First-principles data

the reaction Ru(cyclo[CCH2CH2CHCHCH2CH2CH])* → Ru* + cyclo[CCH2CH2CHCHCH2CH2CH]* on Ru(0001)
functional: harmonic transition-state theory on RPBE//rev-vdW-DF2
remark: only an estimate, as no saddle converged
log10 of the forward rate constant in s⁻¹ (200 °C): -1.2
log10 of the forward rate constant in s⁻¹ (300 °C): 1.3
log10 of the forward rate constant in s⁻¹ (400 °C): 3.1
log10 of the backward rate constant in s⁻¹ (300 °C, per site at unit coverages): 4.5

bare Mo(110), reaction Mo(NMe2)4 → C8H23MoN4* + H* (by C-H scission; Mo(NMe2)4 = tetrakis(dimethylamido)molybdenum) at a full inhibitor layer of acetic acid (bound by AcOH → C2H3O* + O* + ½ H2; 3.9 per nm²), 1.54 nm² cell, gas at 10 Pa
functional: transition-state theory on r2SCAN+rVV10
remark: not checked against measurements; a product has no bond to the surface, and might desorb; an unconfirmed saddle; assumes that the H is carried off; the adsorbed precursor is ionized, so this holds only at about one per cell; with estimated vibrations
log10 of the net rate per site in s⁻¹, ignoring competing reactions (150 °C): -5.5
log10 of the net rate per site in s⁻¹, ignoring competing reactions (250 °C): -5.5
log10 of the net rate per site in s⁻¹, ignoring competing reactions (350 °C): -5.4

orthorhombic (Pca2_1) Hf₀.₅Zr₀.₅O₂(001) ferroelectric capacitor with W(110) electrodes at zero bias, thickness 8 cation planes, chemically ordered alloy, bcc-W strained in plane to the ferroelectric, atomically sharp interfaces, monodomain, polarization with respect to the cubic fluorite phase
functional: PBEsol on r2SCAN+rVV10 geometries
remark: not checked against measurements
out-of-plane electric field in the film (negative if it opposes the polarization): 1.4 MV/cm

gas-phase dissociative electron attachment e⁻ + Ta(NtBu)(NH2)3 → Ta(NH2)3⁻ + NtBu
functional: r2SCAN-D4//ωB97X-D3(BJ)
remark: not checked against measurements
thermochemical threshold energy at 0 K: 6.09 eV

polar orthorhombic ZrO₂ (space group 29) with cation-site Ni at 6.25% and compensating O vacancies on 3.12% of the O sublattice, cell relaxed to zero stress, single Zr₃₀Ni₂O₆₂ SQS, all units switched together via the tetragonal structure
functional: DFT (PBEsol)
remark: not checked against measurements
switching barrier: 21.5 meV per formula unit
energy of the reversed state relative to the start, with the dopants left in place: 2.1 meV per formula unit
spontaneous polarization (half the charge switched along c): 45.3 μC/cm²

cleavage of the Ge–Ge bond in GeHF₂-GeH₃ (Ge cluster model) by HF in aqueous solution, 3 additional explicit water molecules, 1 M etchant, associative mechanism
functional: PBE0-D3(BJ)/SMD//B3LYP-D4
remark: this method missed its lab check
Gibbs energy of the reactant complex relative to the separated reactants (25 °C): 28.3 kJ/mol
Gibbs energy of the first intermediate relative to the separated reactants (adduct, 25 °C): 26.2 kJ/mol
Gibbs energy of the second intermediate relative to the separated reactants (with the bond broken and a new group on the center, 25 °C): 158.3 kJ/mol
Gibbs energy of the product complex relative to the separated reactants (25 °C): 31.9 kJ/mol

hydroxylated α-cristobalite SiO₂(101) (single silanols, 4.9 OH/nm²), Br atom (bonded to Zr; one of 4 alike) of intact adsorbed ZrBr4, θ = 0.61 nm⁻²
functional: PBEsol ΔSCF on r2SCAN+rVV10 geometries
remark: its lab check passed, but had no case like this
core-level Br 3d5/2 binding energy (from the vacuum level of the adsorbate-free surface, calibrated to one measured line): 74.63 eV

C (#227), substitutional Pt, q = -1, S = 3/2, without phonon–carrier scattering, n_def = 1×10²⁰ cm⁻³
functional: r2SCAN + T-matrix and Boltzmann transport
remark: this method missed its lab check on dopants that give free carriers; leaves out scattering by the defect's spin or reorientation
lattice thermal conductivity at 300 K (with only the defect's mass change): 491 W/(m K)
lattice thermal conductivity at 300 K (with only the defect's force-constant change): 883 W/(m K)

gaseous BeMe, name: methylberyllium
functional: ωB97M-V//ωB97X-D3(BJ)
change in the cation's energy on relaxing from the neutral's geometry: -0.03 eV
change in the anion's energy on relaxing from the neutral's geometry: -0.01 eV

amorphous In-Zn-O with In:Zn = 1:3, Zn atom (bonded to 4 O; 3.82 Å from the defect) at interstitial H (charge +1; as a hydroxyl; nearest metals Zn at 2.3 Å, Zn at 2.4 Å, Zn at 2.4 Å, Zn at 2.6 Å and Zn at 2.6 Å)
functional: LAK on r2SCAN geometries
remark: such values missed their lab check; a learned potential made the glass; the sign means little, as η is near 1
quadrupole coupling C_Q of ⁶⁷Zn: 18.0 MHz

amorphous Si₃N₄ with surface densities of 4.3 NH₂ and 4.3 NH per nm², reaction N-H* + Ru(EtCp)2 → N-Ru(EtCp)* + EtCpH (Ru(EtCp)2 = bis(ethylcyclopentadienyl)ruthenium) at a full inhibitor layer of benzotriazole (bound by benzotriazole + NH2* → C6H4N3* + NH3; 3.4 per nm²), less one molecule per cell,, 1.16 nm² slab cell, gas phase at 10 Pa
functional: transition-state theory on r2SCAN+rVV10
remark: not checked against measurements; its edge-sharing tetrahedra may be unusually reactive; one patch of a glass that a learned potential made; the slab has a lower form; with estimated vibrations
Arrhenius activation energy of the reaction from the adsorbed state (250 °C): 2.89 eV
log10 of the prefactor of the reaction from the adsorbed state in s⁻¹ (250 °C): 12.9
log10 of the rate constant of the reaction from the adsorbed state in s⁻¹ (250 °C): -14.9
log10 of the reverse rate constant in s⁻¹ (250 °C): 5.9
Arrhenius activation energy of desorption of the gaseous product (250 °C): 0.77 eV
log10 of the prefactor of desorption of the gaseous product in s⁻¹ (250 °C): 18.4

a free-standing (111) film of 5 cation layers cut from monoclinic (P21/c) HfO2, with 1 HCl taken up on each face per 49 Å² cell
functional: r2SCAN+rVV10
remark: not checked against measurements
mean bond length of O bound to 4 cations (at the surface): 2.19 Å
mean Bader charge of O bound to 4 cations (at the surface): -1.33 e
mean bond length of OH bound to 2 cations (at the surface): 2.12 Å
mean Bader charge of OH bound to 2 cations (at the surface): -0.68 e

electron-induced heterolysis GaO(OH) → GaO⁺ + OH⁻ in the gas phase
functional: PBE0-D3(BJ)//ωB97X-D3(BJ)
remark: not checked against measurements
thermochemical threshold energy at 0 K: 11.80 eV

c-Si, substitutional Re, charge +1, spin 1, about Td symmetry, nucleus: Si with 4 Si at 2.35 to 2.36 Å, 4.54 Å from the atom with the most spin, mean of 12 alike
functional: r2SCAN on HSE06 geometries
remark: the isotropic part lacks core polarization
isotropic ²⁹Si hyperfine coupling a: 1.12 MHz
axial ²⁹Si hyperfine coupling b (A∥ = a + 2b): -0.25 MHz

dissociation step Mo(HCl)NCl(ad) → MoNCl(ad) + HCl(ad) on β-Mo₂N(001) with mixed Mo/N termination
functional: rev-vdW-DF2
Mo-Cl distance in the transition state (breaking bond): 3.31 Å
magnitude of the transition state's imaginary frequency (rigid slab): 63 cm-1
net Bader charge on the adsorbate in the transition state: -0.91 e
zero-point correction to the forward barrier: -0.02 eV

gaseous GeMe3(StBu), name: (tert-butanethiolato)trimethylgermane
functional: B2GP-PLYP-D3(BJ)//ωB97X-D3(BJ)
remark: not checked against measurements; the ion is at best metastable
adiabatic electron affinity: -0.67 eV
anion vertical detachment energy: 1.08 eV

reaction AlH(Cp)* → AlH* + (Cp)* on Al/Rh-terminated RhAl(110)
functional: harmonic transition-state theory on optB88-vdW//rev-vdW-DF2
remark: the same calculation in rev-vdW-DF2 missed its lab check on barriers
log10 of the forward rate constant in s⁻¹ (200 °C): 11.1
log10 of the forward rate constant in s⁻¹ (300 °C): 11.5
log10 of the forward rate constant in s⁻¹ (400 °C): 11.8
log10 of the backward rate constant in s⁻¹ (300 °C, per site at unit coverages): 10.3

Ti at the Σ11 [11̄0] symmetric tilt grain boundary with (113) boundary plane in fcc Cu, substitutional (Cu replaced), solute loading 3.14 atoms per nm²
functional: PBEsol + Landauer transport
remark: the same calculation in r2SCAN missed its lab check on pure metals' clean boundaries; may not be converged
specific resistance added to the clean boundary's: 0.611 fΩ m²
specific resistance: 0.676 fΩ m²
mean electron reflection probability: 43.4 %
Landauer conductance per area: 0.6423 ×10¹⁵ S/m²

free-standing (001) slab of tetragonal (P42/nmc) Hf₀.₅Zr₀.₅O₂ with 6 cation layers, clean film at a biaxial strain of -3%, Hf planes alternating with Zr planes, indexed to a 3.6 × 3.6 × 5.2 Å bulk cell
functional: r2SCAN+rVV10
remark: not checked against measurements
mean cation Bader charge in cation layer 1 (counted from the surface, mean of both faces): 2.58 e
mean cation Bader charge in cation layer 2 (counted from the surface, mean of both faces): 2.65 e
mean cation Bader charge in cation layer 3 (counted from the surface, mean of both faces): 2.66 e

the reaction CHCHCHCO* → CCHCHCO* + H* on Rh(111)
functional: harmonic transition-state theory on r2SCAN+rVV10//rev-vdW-DF2
remark: the same calculation in rev-vdW-DF2 missed its lab check on barriers; the slab's lower magnetic state isn't used
log10 of the forward rate constant in s⁻¹ (200 °C): 11.1
log10 of the forward rate constant in s⁻¹ (300 °C): 11.5
log10 of the forward rate constant in s⁻¹ (400 °C): 11.8
log10 of the backward rate constant in s⁻¹ (300 °C, per site at unit coverages): 7.6

amorphous oxide with a metal composition of In:Ga:Zn = 5:1:6, In atom (bonded to 5 O at 2.07 to 2.19 Å), undefected host, quenched structure no. 3
functional: r2SCAN meta-GGA
remark: such values missed their lab check, which had only other elements; a learned potential made the glass
quadrupole coupling C_Q of ¹¹⁵In: 153 MHz
field-gradient asymmetry η: 0.65

fcc Cu(111) / 4 atomic planes of CsCl-type NiAl(110) / fcc Cu(111) junction, bottom-up layer order, 16:8:16 surface meshes in the common cell, largest strain 3.3%, in-plane misorientation of close-packed rows 10° between layers 1 and 2 and 10° between layers 2 and 3, crystal axes of the two leads aligned
functional: PBEsol + Landauer transport
remark: the same calculation in r2SCAN missed its lab check on sharp joins of pure metals; an idealized interface
specific resistance: 0.475 fΩ m²
mean electron reflection probability: 34.5 %
Landauer conductance per area: 0.7277 ×10¹⁵ S/m²

an isolated pair of neutral Mo and Pt atoms, lowest electronic state found, head-on collision, by centre-of-mass energy
functional: scalar-relativistic MP2
remark: not checked against measurements; lacks spin-orbit coupling, which matters here; far from CCSD(T), as second order isn't enough
distance of closest approach (at 1 eV): 1.741 Å
distance of closest approach (at 3 eV): 1.689 Å
distance of closest approach (at 10 eV): 1.575 Å

InGaZnO₄ in a low-density amorphous state at 5.53 g/cm³, In atom (bonded to 5 O; to 6 O without the defect; 3.65 Å from the defect) at an O vacancy (charge 0; the missing O was bonded to 2 In and 2 Zn; nearest metals In at 1.6 Å, In at 1.9 Å, Zn at 2.4 Å, Zn at 3.1 Å and Ga at 3.6 Å)
functional: HSE06 on r2SCAN geometries
remark: such values missed their lab check, which had only other elements; a learned potential made the glass
quadrupole coupling C_Q of ¹¹⁵In: -335 MHz